Calculated properties

* RhPtBi₂ (Pm, monoclinic): DFT-r2SCAN rhodium electric field gradient (Vzz) 3.44 ×10²¹ V/m², asymmetry parameter of the electric field gradient at Rh 0.86
* Au₂SiTe₄ (I4̄2m, tetragonal): r2SCAN+rVV10 D(EF) 0.54 per eV per atom
* Ba4CaSe5 (R-3m): DFT-HSE06 calculated Eg (direct) 3.11 eV, calculated band-gap energy (incl. SOC) 2.59 eV, calculated spin-orbit-corrected direct band-gap energy 2.94 eV
* KCdP (P4/nmm, tetragonal): DFT-HSE06 calculated Eg (direct) 1.35 eV, calculated band-gap energy (incl. SOC) 1.32 eV
* ScCrCl₆ (C2, monoclinic): r2SCAN+U+rVV10 μ_0M_s 0.18 T
* Hf₃NbFe₂ (P4/mmm, tetragonal): DFT-r2SCAN calculated energy band gap 0.0 eV
* TiMnAl₆ (P4/mmm, tetragonal): DFT-r2SCAN bare Drude plasma energy 2.65 eV, unscreened plasma energy (minimum over polarisation directions) 1.27 eV, lowest plasmon frequency 16.99 eV, solar absorptance αs (opaque) 43 %, T_vis of a 10 nm film 12 %, width of the hyperbolic frequency range 0.00 eV
* Ba₃CoRu₂O₉ (P3̄m1, trigonal): r2SCAN+U K0 149 GPa
* CaGaSiH (P3m1, trigonal): DFT-r2SCAN formation energy per atom -0.5 eV/atom
* K₃LaU₂Te₆ (C2/m, monoclinic): r2SCAN+rVV10 cell volume per atom 37 Å³/atom
* Tl₂Hg₃S₄ (C2/c, monoclinic): r2SCAN+rVV10 occupation n_6s per Tl atom 1.8, centroid of the occupied Tl 6s PDOS (E_VBM = 0) -4.09 eV, occupation n_6p per Tl atom 1.2, occupation n_5d per Hg atom 9.9, centroid of the occupied Hg 5d PDOS (E_VBM = 0) -6.46 eV, occupation n_3p per S atom 4.8
* AuInSn (P4₂/mmc, tetragonal): DFT-r2SCAN average Bader volume of Au 26.1 Å³, average Bader volume of In 22.5 Å³, average Bader volume of Sn 24.8 Å³
* Mg₁₂ZnGa₃ (P4/mmm, tetragonal): DFT-r2SCAN L* (CIELAB colour) 92, a* coordinate in CIELAB color space 2, CIE 1976 b* coordinate 1, chroma in the CIE L*a*b* colour space 2
* CaZnZr₂N₄ (Cmcm, orthorhombic): r2SCAN shifted to the HSE06 gap long-wavelength refractive index 2.78, electronic contribution to the dielectric constant 7.72, index of refraction at 589 nm 3.16, Δn (long-wavelength limit) 0.145, 589 nm birefringence 0.428, threshold energy for direct absorption of 1 per micrometer 1.94 eV
* Na₂CuHgCl₆ (P1, triclinic): r2SCAN+rVV10 separation of the two highest valence bands in the VBM spin channel 0.16 eV
* 1T-palladium ditelluride: r2SCAN+rVV10 width of the hyperbolic frequency range 0.00 eV, absorptive part ε2 of the interband dielectric function averaged from 800 to 2500 nm 52
* La₃Pt₈Ga₃ (C2/m, monoclinic): DFT-r2SCAN L* (CIELAB colour) 78, a* coordinate in CIELAB color space 2, CIE 1976 b* coordinate 2, chroma in the CIE L*a*b* colour space 3
* LaPt₅ (P6/mmm, hexagonal): DFT-r2SCAN ρλ along the worst axis 15.1 ×10⁻¹⁶ Ω m²
* Na2PbUBr8 (P2/m): r2SCAN+U calculated Eg (direct) 1.23 eV, calculated band-gap energy (incl. SOC) 1.23 eV
* La₂Pt₄CuSn₃ (P4̄m2, tetragonal): DFT-r2SCAN real relative permittivity (n² − k²) at 633 nm 0.76, imaginary part of the dielectric function at 633 nm 14
* C₈H₁₄S₄ (P1̄, triclinic): r2SCAN+rVV10 energy above the convex hull 91 meV per atom, atomisation energy per atom 4.19 eV/atom, ρ 1.53 g cm⁻³
* alpha-VO(HPO₄)·2H₂O: r2SCAN+U+rVV10 electron effective mass me* along the b direction 1.3 m0
* Ca₂CmTaO₆ (Pc, monoclinic): DFT-r2SCAN Cm local moment mCm 6.35 μ_B
* La3Ga2 (C2/c): DFT-r2SCAN dNN(Ga–Ga) 2.64 angstrom, first-neighbor distance r(La–Ga) 3.17 angstrom, dNN(La–La) 3.26 angstrom